3R-moly disulfide / r2SCAN+rVV10 / crystal density: 4.91 g/cc / energy above the convex hull of competing phases: -258 meV per atom / crystal binding energy relative to isolated atoms: 5.04 eV per atom [expt.: density 5.0098 g/cm³ (3R, single crystal); MoS2 (P63/mmc): cohesive energy 5.13 eV per atom (heats of formation)]
Ag2HgGeSe3S in P1 / r2SCANh, of the electrons alone, at long wavelengths / birefringence: 0.117 / index of refraction (n): 2.786
MgV8O20 in P-1 / HSE / computed electronic band gap: 1.58 eV
Ca5Au3(1 1 2) surface in I4/mcm / r2SCAN+rVV10 / surface energy per unit area: 0.76 J/m^2
Ti3MoAl2 in P-3m1 / phonons alone in PBEsol, at 300 K / electron λ_mfp(300 K): 8.1 nm
LiVF3 in R3c / r²SCAN (remark: without scattering by spins) / κ_lat along the a axis at 300 K from the phonon Boltzmann equation in r2SCAN: 3.34 W m⁻¹ K⁻¹ / phonon thermal conductivity along b at 300 K from r²SCAN Boltzmann transport calculations: 3.34 W m⁻¹ K⁻¹ / c-axis lattice thermal conductivity at 300 K from the Boltzmann transport equation with r2SCAN: 3.63 W m⁻¹ K⁻¹ / isotropic average of the lattice thermal conductivity tensor at 300 K without isotopic disorder (phonon Boltzmann equation, r2SCAN meta-GGA): 3.45 W m⁻¹ K⁻¹ / κL along the highest-κ direction at 300 K (r2SCAN, BTE): 3.63 W m⁻¹ K⁻¹
KGeIO6 in P312 / HSE / computed lowest direct bandgap: 4.90 eV / crystal density: 4.18 g/cc / energy above the convex hull of competing phases: 7 meV per atom
Ca4MnTe5 in I-4 / derived from displacements and Berry phases for the dielectric response (r2SCAN+rVV10) / average polar-mode frequency ⟨ω⟩: 182 cm^-1